Computed values

compound, system, method, remark, result
"TiN/Al0.67Sc0.33N/TiN stack in short circuit ((0001)-oriented wurtzite film, Ti-terminated (111) electrodes)", "8 cation planes thick, ordered alloy with zigzag chains of the rarer cation, rock-salt TiN strained to fit the film, abrupt single-domain model, with Ta in place of the metal of the electrode's first plane at its top interface, polarized toward the top interface", PBEsol with a finer k-mesh on r2SCAN+rVV10 geometries, the same calculation in HSE06 missed its lab check; the electrode is strained by up to 5.6%, n-type SBH (polarization away from the interface) 0.49 eV; electron Schottky barrier height with polarization pointing toward the interface 1.34 eV; hole barrier height for polarization directed away from the interface 2.39 eV; Schottky barrier for holes Φ_Bp (P toward the contact) 1.54 eV
wurtzite-phase Al0.67Sc0.33N(0001) layer between two molybdenum (110) contacts held at the same potential, "8 cation planes thick, ordered alloy with zigzag chains of the rarer cation, bcc Mo strained to fit the film, abrupt single-domain model, with Ru in place of the metal of the electrode's first plane at its top interface, polarized away from the top interface", TASK on r2SCAN+rVV10 geometries, the same calculation in HSE06 missed its lab check; an electrode reconstructed, n-type SBH (polarization away from the interface) 2.00 eV; electron Schottky barrier height with polarization pointing toward the interface 1.72 eV; hole barrier height for polarization directed away from the interface 1.90 eV; Schottky barrier for holes Φ_Bp (P toward the contact) 2.17 eV
short-circuited TiN(111)/Pca2_1-Hf0.5Zr0.5O2(001)/TiN(111) heterostructure with each electrode terminated by its Ti plane, "8 cation planes thick, ordered alloy, rock-salt TiN strained to fit the film, abrupt single-domain model, polarization counted from cubic fluorite, with 1/2 O removed for each outermost cation at its top interface, polarized toward the top interface", RPBE on r2SCAN+rVV10 geometries, the same calculation in HSE06 missed its lab check; the film became distorted at an interface, n-type SBH (polarization away from the interface) 0.87 eV; electron Schottky barrier height with polarization pointing toward the interface 0.37 eV
(001)-oriented polar orthorhombic ZrO2 (space group Pca2_1) between short-circuited (110)-oriented molybdenum electrodes, "8 cation planes thick, bcc Mo strained to fit the film, abrupt single-domain model, polarization counted from cubic fluorite, with 1/2 O added for each outermost cation at its top interface, polarized toward the top interface", HSE06 band edges on the r2SCAN+rVV10 line-up, this method missed its lab check, n-type SBH (polarization away from the interface) 1.82 eV; electron Schottky barrier height with polarization pointing toward the interface 1.78 eV; hole barrier height for polarization directed away from the interface 3.73 eV; Schottky barrier for holes Φ_Bp (P toward the contact) 3.76 eV
(111)-oriented polar orthorhombic Hf0.5Zr0.5O2 (space group Pca2_1) between short-circuited (0001)-oriented ruthenium electrodes, "6 cation planes thick, ordered alloy, hcp Ru strained to fit the film, abrupt single-domain model, polarization counted from cubic fluorite, with Al in place of the metal of the electrode's first plane at its top interface, polarized away from the top interface", PBEsol on r2SCAN+rVV10 geometries, the same calculation in HSE06 missed its lab check, n-type SBH (polarization away from the interface) 0.93 eV; electron Schottky barrier height with polarization pointing toward the interface 1.74 eV; hole barrier height for polarization directed away from the interface 3.09 eV; Schottky barrier for holes Φ_Bp (P toward the contact) 2.28 eV